Simulation summary

Within r²SCAN+rVV10, a shorted capacitor of polar (Pca21) Hf0.5Zr0.5O2 (111) between Ru(0001) electrodes (6 cation planes thick, ordered alloy, hcp Ru strained to fit the film, abrupt single-domain model, polarization counted from cubic fluorite, with W in place of all the outermost cations and 1 O added for each outermost cation at its top interface, polarized toward the top interface, at the interface that the polarization points away from) (remark: not checked against measurements; the film became distorted at an interface) is found to have a 2D density of Hf(film)···Ru(electrode) close contacts of 15.5 per nm², a shortest Hf(film)–Ru(electrode) distance of 2.99 Å and an average Hf–Ru contact length (Hf in the film, Ru in the electrode) of 3.42 Å.